Simulation summary

At the optB88-vdW//r²SCAN+rVV10 level, the reaction O-H* + SiCl4 → O-SiCl3* + HCl on methylated amorphous SiO2 (a model of SiOCH), with 2.8 Si-CH3 and 1.4 OH per nm² (1.45 nm² cell) (remark: r2SCAN+rVV10 missed its lab check on barriers; one patch of a glass that a learned potential made; the slab may have a lower form) shows an E_a from the adsorbed state of 1.06 eV and a transition-state level, with the zero of energy at the separated reactants of 0.43 eV.

According to r²SCAN+rVV10, the etch step H(g) → H (on the site's own Si), with the surface's Si-Si (the named bond) parted, which frees SiH2(OH)2 (the first reaction of H• near the Si-Si back bond of (*Si)SiH(OH)2) on Si(111) covered by 1 ML H (one per top Si atom) (1.15 nm² cell) (remark: this method missed its lab check on barriers; another bond may react more easily; semilocal DFT tends to lower or remove radicals' barriers) has an intrinsic activation energy (relative to the adsorbed reactant) of 0.08 eV, a relative energy of the transition state, with the separated reactants as zero of 0.01 eV and an overall energy barrier (largest energy rise from any state to any later state) of 0.08 eV.